Calculated properties

According to r²SCAN, Ti and Zn on each other's sites in Zn2Ti3O8 (C2/m) (charge: 0) has an energy cost of swapping two nearby atoms of 0.90 eV.
At the r²SCAN level, the monoclinic ordered W0.75Mo0.25(0 0 1) surface (P2/m) (outermost layer a half-occupied layer of Mo, subsurface W) shows an E_surf of 3.66 J m-2.